Computed values

| Formula | Symmetry | System | Functional | Remark | Result | expt. |
|---|---|---|---|---|---|---|
| WMo2Se3Te3 | Cm, monoclinic | - | r2SCAN+D3(BJ) | - | E_form -0.5 eV per atom | - |
| InPO4 | I-4, tetragonal | - | PBEsol | - | theoretical largest energy gap near the Fermi level 3.442 eV; theoretical gap between the highest occupied and lowest unoccupied levels 3.442 eV | InPO4 (orthorhombic, Cmcm): band gap 4.5 eV |
| MgZn7S5Te3 | Cm, monoclinic | Hg-for-Zn substitution (Hg_Zn) (site 4 of 7), 1/14 substitution | vdW-DF3-opt2 | - | theoretical largest energy gap near the Fermi level 0.619 eV; theoretical gap between the highest occupied and lowest unoccupied levels 0.619 eV | - |
| RuIr3Co | C2/m, monoclinic | (100) facet, 9.7 Å thick | vdW-DF2 | - | D(E) averaged from about 0.2 eV below to about 0.2 eV above E_F 1.185 states/eV per atom; spin polarization near the Fermi level -3.43 %; largest on-site spin moment 1.615 Bohr magnetons | - |
| OsTlO3 | R-3, rhombohedral | - | PBEsol | - | lattice parameter a 5.344 Å; unit-cell parameter c 19.88 Å; calculated density 8.968 g/cc; average nearest-neighbor distance 2.059 Å; smallest interatomic separation 1.945 Å | - |
| Mo3Rh | Pm-3n, cubic | - | HSE06 | - | E_form 0.0 eV per atom | - |
| Co2Pd2Ni3 | Imm2, orthorhombic | - | EAM (force field) | - | Voigt–Reuss–Hill shear modulus 53.63 GPa; Hill-averaged Young's modulus 144.7 GPa; ν_VRH 0.349; polycrystalline longitudinal sound velocity 4.857 km/s; isotropic aggregate V_S 2.341 km/s; θ_D from elastic constants 339.5 K | - |
| Ge5Si | R32 | Sn substituting for Si, 1 in 8 | HISS+SOC | - | theoretical largest energy gap near the Fermi level 0.794 eV; theoretical gap between the highest occupied and lowest unoccupied levels 0.794 eV | - |
| KH8N3 | C222_1, orthorhombic | neutral H monovacancy (V_H) (site 1 of 4), 48-atom host supercell | DD-r2SCANH | - | theoretical largest energy gap near the Fermi level 5.535 eV; theoretical gap between the highest occupied and lowest unoccupied levels 5.535 eV; net μ_spin per cell 1 Bohr magnetons; largest on-site spin moment 0.301 Bohr magnetons | - |
| YPdCd | P-62m, hexagonal | - | r2SCAN | - | E_form -0.7 eV per atom | - |
| TaFe4Al3 | P4/mmm | - | HSE06 | - | D(E) averaged from about 0.4 eV below to about 0.4 eV above E_F 0.362 states/eV per atom; spin polarization near the Fermi level -25.42 %; largest on-site spin moment 2.635 Bohr magnetons | - |
| CsZnBr3 | C2/m, monoclinic | (001) facet, 11.6 Å thick | HSEsol | - | theoretical E_gap 5.2 eV | - |
| Rb2OsO4 | I-42m, tetragonal | (101) facet, 5.1 Å thick | r2SCAN | - | theoretical smallest valence-to-conduction band gap at the same k-point 1.777 eV | - |
| Sr2FeTaO6 | - | (010) film, about 11 Å thick, with S for the outermost O | HISS | doubtful: the result may owe much to the strain of another method's geometry | theoretical E_gap 1.2 eV | - |
| In2AlAs3 | Cmc2_1, orthorhombic | (110) facet, 8.2 Å thick | PBEsol | - | IP 5.3 eV | - |
| IrCo10Ni3 | P3m1 | Cu substituting for Ni (site 1 of 3), 16.7% Cu | r2SCAN | - | D(E) averaged from about 0.4 eV below to about 0.4 eV above E_F 0.809 states/eV per atom; spin polarization near the Fermi level -63.02 %; net μ_spin per cell 41.15 Bohr magnetons; largest on-site spin moment 2.080 Bohr magnetons | - |